Simulation summary

Calculations on a surface Mo atom (bonded to O and 10 Mo, and to Cl of the adsorbate; 1.1 Å below the adsorbate-free surface's top heavy atom; one of 4 alike) beside reacted WCl5 (split into Cl4W (on Mo and O) and Cl (on Mo)) on Mo(110)-(2×1) with 0.5 ML of O in threefold hollow sites (coverage = 0.89/nm2) with r²SCAN ΔSCF on r²SCAN+rVV10 geometries (remark: its lab check passed, but had no case like this; other products may be lower) yield a Mo 3d5/2 core-level binding energy relative to EF (calibrated against one experimental peak) of 228.09 eV, a XPS chemical shift of Mo 3d5/2 from the substrate component of 0.20 eV, an initial-state part of BE(Mo 3d5/2) − BE(substrate Mo 3d5/2) of 0.35 eV and a final-state contribution to the Mo 3d5/2 core-level shift relative to the substrate peak of -0.15 eV. With LAK ΔSCF on r²SCAN geometries, we obtain for a Mo atom (bonded to 1 O at 2.23 Å and 10 Mo at 2.65 to 3.26 Å; 3.1 Å from the defect's centre; in the electrode's outer plane) at H on O's site (1.8 Å into the monoclinic HfO2(010) from the electrode's outer plane) in a stack of Mo(110)/monoclinic HfO₂(010)/Mo(110) stack (remark: atoms' shifts narrowly missed their lab check; one small model of the interface; atoms move off their sites) a Fermi-level-referenced Mo 3d5/2 binding energy (calibrated with one measured line) of 228.07 eV and an EB(Mo 3d) − mean EB(Mo 3d, defect-free electrode interior) of -0.11 eV. Calculations on a Mo atom (in Cl4Mo; bonded to 4 Cl, and to 4 Nb of the surface) of the adsorbed product of the step MoCl5 → MoCl4* + Cl* on bare Nb(110) (coverage 0.81 per nm²) with r²SCAN ΔSCF on r²SCAN+rVV10 geometries (remark: its lab check passed, but had no case like this; its calibration, in a metal, may not carry over; the product may have lower forms; less sure for a transition metal in a compound) yield a Mo 3d5/2 core-level binding energy relative to EF (calibrated against one experimental peak) of 227.41 eV. With HSE06 ΔSCF on r²SCAN+rVV10 geometries, we obtain for a Mo atom (bonded to 5 Cl, and to O of the surface) of intact adsorbed MoCl5 on a-SiO₂ (4.1 OH/nm²) (coverage = 0.69/nm2) (remark: its lab check passed, but had no case like this; one small patch, and a learned potential made the glass; the surface is metastable, as it has a lower form; its calibration, in a metal, may not carry over; about the mean of a spin-split line; less sure for a transition metal in a compound) a Mo 3d5/2 core-level binding energy (CLBE, from the surface's pre-adsorption vacuum level, aligned to one measured peak) of 239.26 eV. With r²SCAN ΔSCF on r²SCAN+rVV10 geometries, we obtain for a Mo atom (bonded to 6 C) of intact adsorbed Mo(CO)6 on pristine Cu(100) (coverage = 0.99/nm2) (remark: its lab check passed, but had no case like this; its calibration, in a metal, may not carry over; at best metastable, as a reacted form is lower; less sure for a transition metal in a compound) a Mo 3d5/2 core-level binding energy relative to EF (calibrated against one experimental peak) of 228.46 eV. With PBEsol ΔSCF on r²SCAN+rVV10 geometries, we obtain for a Mo atom (bonded to 6 C) of intact adsorbed Mo(CO)6 on fluorinated monoclinic HfO₂(001) surface with 7.6 bridging F atoms per nm² (coverage = 0.95/nm2) (remark: its lab check passed, but had no case like this; one of several forms of this termination; the surface is metastable, as it has a lower form; its calibration, in a metal, may not carry over; less sure for a transition metal in a compound) a Mo 3d5/2 core-level binding energy (CLBE, from the surface's pre-adsorption vacuum level, aligned to one measured peak) of 234.84 eV.